crystal & symmetry & functional & volume per atom [Å3/atom] \\
\hline
InAlPSb & Pmm2 & optB88-vdW & 28.3 \\